First-principles data

Q: What does PW91 give for Li2RhGa (space group F-43m)?
A: The average DOS within approximately ±0.2 eV of the Fermi level is 0.339 states/eV per atom and the Fermi-surface average of v_F is 7.626 10⁵ m/s.

Task: estimate the SCAN result for tetragonal Zr4Cr2C3N3 (space group P4mm, #99) (nonmagnetic calculation).
Answer: volume 11 Å³ per atom

Task: estimate the r²SCAN result for LaMnSi (space group P4/nmm) (spins ferromagnetic).
Answer: magnetization M 0.6 μB/atom
When LaMnSi (PbFCl type, P4/nmm) is measured, the saturation moment per atom is 0.08 μB.

Q: What does PBE+U give for monoclinic Ba3V2Si4O14 (space group C2, #5)?
A: The formation energy from the elements is -3.2 eV per atom.

Task: estimate the PBEsol result for 27R-carborundum (space group R3m, #160) (biaxially strained by +2.4% in the (0001) plane).
Answer: ε_⊥ (normal to the (0001) plane) -0.476 %

Task: estimate the GFN1-xTB (tight binding) result for cubic LiCuTi4S8 (space group F-43m, #216).
Answer: average DOS within approximately ±0.4 eV of the Fermi level 0.921 states/eV per atom

Task: estimate the PET-OMat-S (machine-learned potential) result for NiCu4 (space group R-3m) (remark: without LO-TO splitting).
Answer: highest Γ-point phonon frequency 269 1/cm

Q: What does LDA give for orthorhombic germanium(II) selenide (remark: doubtful: it includes the strain energy of another functional's geometry)?
A: The ΔE relative to the B1 phase is 26.45 meV atom⁻¹.